Ge6SeTe5 (space group Cm), neutral Ge_Te defect (site 3 of 5), 36-atom cell, from the pure elements / r²SCAN / ΔE_f: 1.6 eV
Zn2STe (space group P-4m2), neutral Va_Te defect, 32-atom cell / HSE06@PBE / calculated widest DOS gap near the Fermi level E_F: 1.999 eV / calculated HOMO-LUMO gap: 1.999 eV; vs measured: undoped ZnS0.5Te0.5 (alloy): band gap 2.36 eV
Li3Ag (space group Fm-3m), (110) surface, 11.3 Å film / GGA-PBEsol / E_vac − E_F: 3.3 eV
Zr2Sn2SSe7 (space group Cm), two-dimensional crystal, 2 layers / r2SCAN+rVV10 / E_vac − E_F: 6.1 eV
In4SbP3 (space group P-43m), As_P defect, 1 in 12 / r²SCAN / lattice parameter a: 6.079 Å / mean dopant–neighbour distance over the 4 closest atoms: 2.659 Å / relative change in volume per atom: 0.586 %
TiGe2 (titanium digermanide) (space group Immm), (010) surface, 8.8 Å film / optB86b-vdW (remark: doubtful) / density of states N(E) averaged over approximately E_F ± 0.2 eV: 0.475 states/eV per atom
layered hexagonal aluminum nitride (space group P63/mmc), (0001) surface, 18.8 Å film / HSE06@PBE / valence band maximum below the vacuum level: 5.9 eV; vs measured: AlN (P63mc): ionisation energy 9.5 eV (air-exposed epitaxial film, unchanged after sputter and anneal, synchrotron ARUPS)
Cu3AgI4 (space group P-43m), Te_I defect, 25% Te / GGA-PBEsol / lattice parameter a: 6.026 Å / relative change in volume per atom: -1.582 %
HgCd2S2Se (space group P3m1), (11-20) surface, 8.5 Å film / Stillinger-Weber (force field) / specific surface energy: 0.8 J/m²
GaAlTeO6 (space group P-421m), (100) surface, 9.1 Å film / GGA-PBE / valence band maximum below the vacuum level: 7.8 eV
BaNi2Bi2O8 (space group R-3) / GGA-PBEsol / lattice parameter a: 5.046 Å / cell length c: 28.33 Å / mass density: 6.385 g cm⁻³ / mean distance to the closest neighbouring atom: 2.033 Å / avg. distance from Ni to its 6 NNs: 1.905 Å
Sc3InN4 (space group P4/mmm), C_N defect (site 2 of 3), under -2.4% of biaxial strain in the (001) plane, 1 in 16 / GGA-PBE / lattice parameter a: 4.462 Å / cell length c: 4.675 Å / mean dopant–neighbour distance over the 6 closest atoms: 2.264 Å / relative change in volume per atom: 0.500 %
wurtzite CdTe (space group P63mc), (11-20) surface, 13.8 Å film / LDA / conduction band minimum below the vacuum level: 4.3 eV; vs measured: CdTe (F-43m): electron affinity 4.4 eV (approximate value)
RuNiAl2, (110)-oriented film, about 10 Å thick, with Ge for the outermost Al / GGA-PBE / E_vac − E_F: 4.8 eV
Sb4Se3Te3 (space group P-1), Cl_Se defect (6-fold site), 1 in 9 / LDA / substitution energy: -0.6 eV
LiSiNO (space group Pca21), (100) surface, 13.0 Å film / HSE06@PBE / conduction band minimum below the vacuum level: 1.9 eV